DFT results

When the elementary step cyclo[CH2CH2CH2CHCH]* → cyclo[CH2CH2CHCHCH]* + H* on the Mo(111) surface is calculated with rev-vdW-DF2, the C–H distance in the transition state, breaking bond is 1.53 Å, the magnitude of the imaginary frequency at the transition state in the rigid-slab approximation is 892 cm^-1, the net charge on the adsorbate at the saddle point (Bader partitioning) is -0.92 e and the zero-point energy contribution to the forward activation barrier is -0.15 eV.
We ran rev-vdW-DF2 on the reaction Ru(C2H5)Cp(CO)2* → Ru(cyclo[CCHCHCHCH])(C2H5)(CO)2* + H* on Ru(0001) precovered with 5.0 O per nm² (surface cell area 1.59 nm²) and found that its C–H distance in the transition state, breaking bond is 1.51 Å, its magnitude of the imaginary frequency at the transition state in the rigid-slab approximation is 885 cm^-1, its net charge on the adsorbate at the saddle point (Bader partitioning) is -0.83 e and its zero-point energy contribution to the forward activation barrier is -0.16 eV.
We ran rev-vdW-DF2 on the reaction CHCHCHCCCHO* → CCHCHCCCHO* + H* on Ir(211) and found that its C–H distance in the transition state, breaking bond is 1.52 Å, its magnitude of the imaginary frequency at the transition state in the rigid-slab approximation is 808 cm^-1, its net charge on the adsorbate at the saddle point (Bader partitioning) is -0.73 e and its zero-point energy contribution to the forward activation barrier is -0.16 eV.
We ran rev-vdW-DF2 on the reaction Rh(EtCp)(CO)2* + O* → Rh(cyclo[C(CHCH3)CHCHCHCH])(CO)2* + OH* on Rh(111) (remark: the barrier may be too low, as DFT didn't follow the whole path) and found that its C–H distance in the transition state, breaking bond is 1.44 Å, its d(H–O) at the transition state for the incipient bond is 1.15 Å, its magnitude of the imaginary frequency at the transition state in the rigid-slab approximation is 949 cm^-1, its net charge on the adsorbate at the saddle point (Bader partitioning) is -0.63 e and its zero-point energy contribution to the forward activation barrier is -0.16 eV.